Calculated properties

Within r²SCAN+rVV10, a substrate-free HfO2 film 6 cation layers thick, cut parallel to the (001) plane of the tetragonal P42/nmc crystal (indexed on a 3.6 × 3.6 × 5.2 Å cell, bare) (remark: the same calculation in HSE06 missed its lab check; the k-mesh can miss a band edge) is found to have an ionization energy from the bulk VBM averaged over both surfaces of 8.31 eV.
a freestanding ZrO2 membrane with (100) faces and 7 cation layers, derived from the polar oIII polymorph (Pca2_1) (polar axis c, bare) was studied in HSE06 on r²SCAN+rVV10 geometries (remark: this method missed its lab check; the k-mesh can miss a band edge), where its ionization energy from the bulk VBM averaged over both surfaces equals 8.54 eV.
Within one-shot HSE06 on r²SCAN+rVV10 orbitals and geometries, a free-standing (011) film of 8 cation layers cut from monoclinic (P21/c) Hf0.5Zr0.5O2 (Hf and Zr in alternate planes, with 4 H2O taken up on each face per 38 Å² cell) (remark: not checked against measurements; some molecules are loosely bound and turn easily; sensitive to the arrangement of H; the k-mesh can miss a band edge) is found to have an ionisation energy on the higher-vacuum-level side of 6.07 eV, an ionization energy (IE) on the side with the lower vacuum energy of 6.02 eV, a higher-vacuum-level-side electron affinity of 0.62 eV, an electron affinity (EA) on the lower-vacuum-level side of 0.56 eV and a computed energy band gap (counting any surface states) of 5.45 eV.